Simulation summary

Task: estimate the DFT (r2SCAN) result for 1/2[1$\bar{1}$1](110) slip in ruthenium monoaluminide (space group Pm$\bar{3}$m) (compressed by 3% perpendicular to the plane, with the work term for that constant stress included).
Answer: slip vector length 2.584 Å

Q: What does DFT (r2SCAN) give for a Ga atom (bonded to 4 O at 1.83 to 1.86 Å) in InGaZnO$_4$ quenched into the amorphous state at 270 K ps⁻¹ (pristine, quenched model 1) (remark: such values missed their lab check; a learned potential made the glass)?
A: The quadrupole coupling C_Q of ⁷¹Ga is 15.8 MHz and the field-gradient asymmetry η is 0.56.

Task: estimate the rev-vdW-DF2 result for RuCl(CO)$_2$* on Ru(0001) (remark: this method missed its lab check).
Answer: formation energy (against Ru(s), CH4(g), H2O(g), HCl(g) and H2(g)) 1.56 eV

Q: What does DFT-PBEsol give for polar orthorhombic (Pca21) HfO2 with Al on 12.5% of the cation sites and compensating vacancies on 3.12% of the O sites ((111) film at -2% biaxial strain, one quasi-random Hf28Al4O62 cell) (remark: not checked against measurements; a more distorted form of the stress-free polar phase is lower)?
A: The lattice constant a is 5.190 Å, the lattice constant b is 4.939 Å and the lattice constant c is 4.985 Å.

Q: What does ωB97M-V//ωB97X-D3(BJ) give for the reaction AcOH⁺(g) → CH$_3$CO⁺(g) + OH(g) (parent molecule: acetic acid) (remark: not checked against measurements)?
A: The dissociation energy at 0 K is 1.12 eV.

Task: estimate the binary-encounter-Bethe (BEB) theory on Hartree-Fock orbitals with an ωB97M-V threshold result for gaseous InMe(OMe) (name: methoxo(methyl)indium) (remark: not checked against measurements).
Answer: electron-impact ionization rate coefficient (Maxwellian electrons, kT = 2 eV) 5.1e-16 m³/s, electron-impact ionization rate coefficient (Maxwellian electrons, kT = 3 eV) 3.1e-15 m³/s, electron-impact ionization rate coefficient (Maxwellian electrons, kT = 5 eV) 1.7e-14 m³/s and electron-impact ionization rate coefficient (Maxwellian electrons, kT = 10 eV) 8.1e-14 m³/s

Task: estimate the r2SCAN+rVV10 result for H$_2$S on fluorinated r-SnO$_2$(110) with terminal and bridging F densities of 4.7 and 4.7 nm⁻² (0.78 intact molecules per nm²).
Answer: shortest hydrogen bond (S-H···F, from the adsorbate's H to the acceptor) 2.15 Å and largest change in S-H bond length on adsorption 0.006 Å

Q: What does HSE06 on r2SCAN geometries give for an In atom (with a share of the trapped electrons; neighbours O at 2.10, 2.10, 2.37 and 2.57 Å; nearest metal In at 2.84 Å; 3.3 Å from the defect) at interstitial H (charge -1; as a hydroxyl; nearest metals Ga at 2.6 Å, Ga at 2.6 Å, In at 2.8 Å, Ga at 3.1 Å and Ga at 3.1 Å) in amorphous In-Ga oxide (In:Ga = 1:5) (remark: such values missed their lab check, which had only other elements; a learned potential made the glass; metals trap two of the electrons, and in HSE06 such forms are almost never as stable as charge +1; the sign means little, as η is near 1)?
A: The quadrupole coupling C_Q of ¹¹⁵In is 353 MHz and the field-gradient asymmetry η is 0.89.

Q: What does HSE06-D3(BJ)//r2SCAN+rVV10 give for the reaction O-H* + Hf(NMe2)4 → O-Hf(NMe2)3* + HNMe2 (Hf(NMe2)4 = tetrakis(dimethylamido)hafnium) at a full inhibitor layer of ethanol (bound by EtOH + OH* → C2H5O* + H2O; 5.9 per nm²), less one molecule per cell, on amorphous HfO2 with 6.7 OH per nm² (1.19 nm² cell) (remark: not checked against measurements; one patch of a glass that a learned potential made)?
A: The reaction energy (from the separated reactants to the adsorbed products) is -0.36 eV.

Task: estimate the r2SCAN+rVV10 result for Mg-for-B substitution in a suspended h-BN monolayer (remark: depends on the cell's size; not checked against measurements).
Answer: formation energy when neutral (from hcp Mg and α-B) 5.71 eV

Task: estimate the r2SCAN+rVV10 result for the band of the O-H stretch of weakly hydrogen-bonded OH bonded to Ga (2 modes per cell) on hydroxylated β-Ga$_2$O$_3$(010) slab carrying 5.8 bridging and 5.8 terminal OH groups per square nanometer (1.4 nm² surface cell) (remark: such values missed their lab check in r2SCAN+rVV10; noisy force constants; rough for a hydrogen-bonded group).
Answer: anharmonic wavenumber (Morse estimate) 3535 cm-1

Task: estimate the ωB97X-D3(BJ) result for gaseous OtBu⁻ (singlet, anion of: tert-butoxyl radical).
Answer: Hirshfeld charge on each CH3 group -0.12 e, Hirshfeld charge on the C atom that bears no H -0.06 e and Hirshfeld charge on the O atom -0.56 e

Q: What does LAK on r2SCAN geometries give for an O atom (bonded to 2 In, 1 Ga and 1 Zn; 2.95 Å from the defect) at interstitial H (charge -1; as H on metal; nearest metals Ga at 1.6 Å, Zn at 2.4 Å, In at 2.7 Å, In at 3.3 Å and In at 3.3 Å) in amorphous InGaZnO_x (In/Ga/Zn molar ratio 2/1/1) (remark: such values missed their lab check; a learned potential made the glass; usually not the lowest form at this charge; the sign means little, as η is near 1)?
A: The quadrupole coupling C_Q of ¹⁷O is -2.84 MHz.

Q: What does RPBE//r2SCAN+rVV10 give for the etch step (*N)2SiF2 + HF(g) + H2O(g) → (*N)SiF3 + *NH + H2O(g) (HF breaking the Si-N back bond, with H2O as the proton's relay; once the site has reacted with 1 HF) on a-Si$_3$N$_4$ surface at coverages of 4.3 nm⁻² for NH$_2$ and 4.3 nm⁻² for NH (at the Si atom initially bonded to two F (1.59, 1.61 Å) and two N (1.73, 1.75 Å), 1.73 Å bond cleaved, 1.16 nm² surface cell) (remark: r2SCAN+rVV10 missed its lab check on barriers; its edge-sharing tetrahedra may be unusually reactive; one patch of a glass that a learned potential made; one site of one small amorphous model; the surface is metastable, as it has a lower form)?
A: The activation barrier (from the adsorbed state) is 1.62 eV, the transition-state energy (relative to the separated reactants) is 1.08 eV and the reverse barrier (from the adsorbed products) is 0.86 eV.

Task: estimate the transition-state theory on optB88-vdW//r2SCAN+rVV10 result for the reaction O-H* + HfCpCl3 → O-Hf(C5H5)Cl2* + HCl (HfCpCl3 = trichloro(cyclopentadienyl)hafnium) on methylated amorphous SiO$_2$ with 2.8 × 10¹⁴ Si-CH$_3$/cm² and 1.4 × 10¹⁴ OH/cm² (SiOCH model) (1.45 nm² supercell, gas pressure 10 Pa) (remark: r2SCAN+rVV10 missed its lab check on sticking probabilities; one patch of a glass that a learned potential made; the slab may have a lower form).
Answer: log10 of the net rate per site in s⁻¹, ignoring competing reactions (150 °C) 3.7, log10 of the net rate per site in s⁻¹, ignoring competing reactions (250 °C) 2.8, log10 of the net rate per site in s⁻¹, ignoring competing reactions (350 °C) 2.1 and log10 of the net rate per site in s⁻¹, ignoring competing reactions (450 °C) 1.5

Q: What does TASK give for N-vacancy defect near the interface between Al$_2$O$_3$ and GaN(0001) (GaN side of interface 2, the N-face (000$\bar{1}$) of GaN facing Al$_2$O$_3$, 6.2 Å in, 4 Ga neighbours) (remark: one site in one model; shallow levels aren't counted)?
A: The stable charge with the Fermi level at the VBM of GaN is 1 e and the stable charge with the Fermi level at the CBM of GaN is -1 e.

Task: estimate the r2SCAN+rVV10 result for the band of the wag of SiH2 bonded to Ge and Si (mixed with the twist of SiH2 bonded to Ge and Si; one mode per cell) at the reacting site after the step Si2H6(g) → Si2H5* + H* (at neighbouring atoms of two dimers in one row (bare Ge and bare Ge)) on bare Ge(001)-2×1 (2.6 nm² surface cell) (remark: the product may have lower forms).
Answer: share of the named motion in the band 60 %

Q: What does DFT-PBEsol give for a 4-atom Pt cluster on TiN(111), with a full layer of O in the places of the next N (lowest form found, unreacted with the surface) (remark: the same calculation in r2SCAN+rVV10 missed its lab check; a larger cell may hold a lower, longer shape; rests on an intact structure that is metastable against reacting with the surface; the program warned about an electronic state; an idealized termination)?
A: The binding energy per atom against free atoms (positive if bound) is 3.88 eV.

Q: What does LAK on r2SCAN geometries give for a Zn atom (bonded to 4 O; 3.40 Å from the defect) at an O vacancy (charge 0; the missing O was bonded to 1 In and 2 Ga; nearest metals Ga at 1.2 Å, In at 1.9 Å, Ga at 2.1 Å, Ga at 3.3 Å and Zn at 3.4 Å) in amorphous InGaZnO_x (In/Ga/Zn molar ratio 2/1/2) (remark: such values missed their lab check; a learned potential made the glass; it may ionize in a larger cell)?
A: The quadrupole coupling C_Q of ⁶⁷Zn is -23.4 MHz.

Q: What does HSE06 at r2SCAN's lattice give for $\mathrm{C_{i}}$–$\mathrm{O_{i}}$ in 4H-carborundum (4H polytype, charge 0, C1 symmetry, local vibrational mode: the 3rd highest of 6, shared by the defect's C and O)?
A: The harmonic wavenumber is 1046 cm-1.

Q: What does rev-vdW-DF2 give for adsorbed atomic cobalt on Co/Si-terminated CoSi$_2$(110) (supercell area of 1.21 nm²) (remark: lies above a mixture of thinner and denser layers in rev-vdW-DF2; may be far too high, as forms that rebuild the surface were set aside)?
A: The work function (17.3 per nm²) is 4.92 eV and the mean Bader charge per adsorbate (17.3 per nm²) is -0.17 e.

Task: estimate the PBE0-D3(BJ)/SMD//B3LYP-D4 result for the reaction of H$_3$O⁺(aq) with the GeTe model cluster GeH$_2$(OH)-TeGeH$_3$ that hydrolyzes the Ge–Te bond (3 added explicit waters, c(etchant) = 1 mol/L, associative path instead of the lowest path located) (remark: this method missed its lab check; probably too high, as the hydronium must stay beside the bond).
Answer: Gibbs energy barrier at 25 °C (largest rise from the reactants or any minimum reached first) 105.3 kJ/mol

Q: What does DFT (r2SCAN) give for NaIrO3 (space group Cmcm) (r2SCAN structure, axes a < c < b)?
A: The ballistic conductance per area (across the (111) plane) is 0.652 ×10¹⁵ S/m².

Task: estimate the r2SCAN-D4//ωB97X-D3(BJ) result for the gas-phase ion-pair formation e⁻ + SiPhF2 → SiF2⁻ + Ph⁺ + e⁻ (remark: not checked against measurements).
Answer: thermochemical threshold energy at 0 K 10.06 eV

Task: estimate the DFT (LDA) result for La-substituted wurtzite AlN (33.3% cation-site substitution) ((0001) film, biaxial strain ε = -3%, one Al$_{32}$La$_{16}$N$_{48}$ quasirandom cell, no domain walls) (remark: not checked against measurements).
Answer: piezoelectric constant e31 -1.04 C/m², piezoelectric constant e15 -0.95 C/m² and piezoelectric constant e31,f of a clamped film -1.33 C/m²

Task: estimate the PBE0-D3(BJ)//ωB97X-D3(BJ) result for the gas-phase dissociative electron attachment e⁻ + HfMe2 → HfMe⁻ + CH3 (remark: not checked against measurements; the spin-orbit correction may lower a closed shell slightly too much).
Answer: thermochemical threshold energy at 0 K 2.85 eV

Task: estimate the ωB97M-V//r2SCAN+rVV10 result for the reaction GaCl(g) → GaCl* (adsorption of a growth species) on GaAs(001)-β2(2×4), clean (2.55 nm² supercell) (remark: not checked against measurements).
Answer: adsorption energy (negative if bound) -1.24 eV

Q: What does hybrid DFT (HSE06) give for a vacancy of Zn next to interstitial H in wurtzite ZnO (space group P63mc) (charge +1, spin 1, about Cs symmetry, nucleus: O with 3 Zn at 2.01 to 2.02 Å, with the most spin, mean of 2 alike)?
A: The principal ¹⁷O hyperfine value (smallest in size) is 35.6 MHz, the principal ¹⁷O hyperfine value (middle in size) is 35.9 MHz, the principal ¹⁷O hyperfine value (largest in size) is -149 MHz and the core-polarization part of the isotropic ¹⁷O hyperfine coupling is 53.3 MHz.

Q: What does HSE06 ΔSCF on r2SCAN geometries give for Cl on O's site next to interstitial H in α-Al2O3 (space group R-3c) (charge 0, atom: Cl with 4 Al at 2.14 to 2.38 Å and 7 O at 2.64 to 2.76 Å, part of the defect) (remark: such values missed their lab check, which had only other elements)?
A: The core-level Cl 2p binding-energy shift (relative to Cl on O's site at charge +1) is -0.55 eV.

Task: estimate the DFT (r2SCAN) result for the (22-43)[1-100] symmetric tilt grain boundary in hcp Os.
Answer: radius of the largest interstitial hole, to the nearest nucleus 2.18 Å

Q: What does ωB97M-V//ωB97X-D3(BJ) give for gaseous TaF5(PMe3) (name: pentafluoro(trimethylphosphine)tantalum)?
A: The Ta 5d share of the extra electron's orbital in the relaxed anion is 66 %, the F 2p share of the extra electron's orbital in the relaxed anion is 17 %, the share of the extra electron's orbital in the relaxed anion that lies outside the free atoms' occupied shells is 9 % and the root-mean-square radius of the extra electron's orbital in the relaxed anion is 1.6 Å.

Q: What does hybrid DFT (HSE06) give for w-Zn$_{0.67}$Mg$_{0.33}$O with 4.17% Y and 2.08% compensating vacancies on the cation sublattice (fully relaxed, single Zn$_{29}$Mg$_{16}$Y$_2$O$_{48}$ SQS) (remark: not checked against measurements)?
A: The lattice constant a is 3.299 Å and the lattice constant c is 5.116 Å.